We ran r²SCAN on the (10-2) surface of α-CaAlF5 in C2/c and found that its surface energy per unit area is 0.58 J/m^2.